Computed values

## 4H-silicon carbide, substitutional beryllium on the silicon site complexed with substitutional arsenic on the silicon site, 4H polytype, charge 0, spin 1/2, on the hexagonal site of Si and the quasi-cubic site of Si, about C1 symmetry, nucleus: Si with 4 C at 1.86 to 1.90 Å, 1.86 Å from the atom with the most spin, the 2nd highest in isotropic coupling's size of 3 such
HSE06 results
remark: the isotropic part lacks core polarization
isotropic ²⁹Si hyperfine coupling a: 26.3 MHz
axial ²⁹Si hyperfine coupling b (A∥ = a + 2b): 0.82 MHz

## silicon, vanadium in an interstitial position complexed with substitutional gold, charge -1, spin 3/2, about C3v symmetry, nucleus: Si with 4 Si at 2.32 to 2.43 Å and 1 V at 2.49 Å, 2.49 Å from the atom with the most spin, mean of 3 alike
r2SCAN on HSE06 geometries results
remark: sensitive to the k-mesh; the isotropic part lacks core polarization
isotropic ²⁹Si hyperfine coupling a: 17.0 MHz
axial ²⁹Si hyperfine coupling b (A∥ = a + 2b): 0.71 MHz